HfO2 (Pca21, orthorhombic), fluorine substituting for oxygen adjacent to magnesium substituting for hafnium, charge 0, spin 1/2, on the O site with 3 Hf at a mean 2.10 Å, about C1 symmetry, nucleus: Mg with 6 O at 2.08 to 2.30 Å and 1 F at 2.33 Å, part of the defect, 2.1 Å from the atom with the most spin by r²SCAN on HSE06 geometries (remark: this charge is never the stable one; the electron may be partly the host's own; the isotropic part lacks core polarization) -> isotropic ²⁵Mg hyperfine coupling a 2.82 MHz, axial ²⁵Mg hyperfine coupling b (A∥ = a + 2b) -0.17 MHz
Si(100)-(2×1), with one H on each dimer atom, etch step (*Si)SiBr3 + Br(g) → *Si• + SiBr4(g) (Br• breaking the last Si-Si back bond; once the site has reacted with 2 HBr), 1.18 nm² cell by r²SCAN+rVV10 (remark: not checked against measurements; the path was followed in a higher electronic state; without the halogen atom's spin-orbit coupling) -> reaction energy (from the separated reactants to the adsorbed products, before desorption) -2.05 eV
pristine Ir(111), band of the C-H stretch of CH bonded to two C and Ir (2 modes per cell) at the reacting site after the step Pt(MeCp)Me3 → Pt(MeCp)Me2* + Me*, 1.0 nm² cell by r²SCAN+rVV10 (remark: such values missed their lab check in r2SCAN+rVV10; other bonds also changed, which the equation doesn't show; the product may have lower forms) -> harmonic wavenumber (intensity-weighted mean) 3032 cm-1, anharmonic wavenumber (Morse estimate) 2896 cm-1, harmonic wavenumber with D in place of H 2231 cm-1
breaking of the Ge-O bond in a cluster model of SiGe oxide, Ge(OH)3-OSiH3, on reaction with H3PO4 in the aqueous phase, 2 further explicit waters, etchant at 1 mol/L, a second alternative to the lowest path found, associative path by r²SCAN-D4/SMD//B3LYP-D4 (remark: this method missed its lab check) -> Gibbs energy barrier at 25 °C (largest rise from the reactants or any minimum reached first) 35.6 kJ/mol
amorphous In-Ga-Zn oxide (In:Ga:Zn = 1:3:6), O atom (neighbours Zn at 1.92 Å (which has 4 O), Zn at 1.99 Å (4 O), Zn at 2.07 Å (5 O), In at 2.14 Å (5 O)), defect-free, quenched sample 7, 1 eV broadening, energy scale calibrated to ZnO's measured peak by r²SCAN with a full core hole (remark: such values missed their lab check; a learned potential made the glass) -> onset of the O K-edge absorption (where the cross-section reaches 0.25 Mb) 531.92 eV, centroid of the O K-edge absorption (over 528 to 548 eV) 538.63 eV, peak energy of the O K-edge absorption (1st of 3 peaks) 533.9 eV, peak energy of the O K-edge absorption (2nd of 3 peaks) 536.5 eV, peak energy of the O K-edge absorption (3rd of 3 peaks) 541.8 eV
SrF2 (Fm-3m, cubic), fluorite-type structure, in shear on (001) along [110], other stresses relaxed by r²SCAN (remark: this method missed its lab check; in r2SCAN an instability sets in before the peak) -> ideal shear strength (first peak of the true stress) 6.34 GPa, ratio of the ideal strength to the shear modulus 0.192
aqueous CH3C(O)OOH oxidation of Si-C in Si(OH)2F-CH3, a cluster model for low-k organosilicate glass, 3 further explicit waters, etchant at 1 mol/L, an alternative to the lowest path found, multistep oxidation by ωB97M-V/SMD//B3LYP-D4 (remark: this method missed its lab check; probably too high, as this functional overestimates saddles with a long O-O bond) -> Gibbs energy barrier at 25 °C (largest rise from the reactants or any minimum reached first) 159.0 kJ/mol
Ni3Si (Pm-3m, cubic), migration of the beryllium interstitial by RPBE on r²SCAN geometries (remark: not checked against measurements) -> migration barrier (within the (001) plane) 0.60 eV, migration barrier (in all three dimensions) 0.77 eV, solution energy at the highest saddle (against bulk Be) 2.54 eV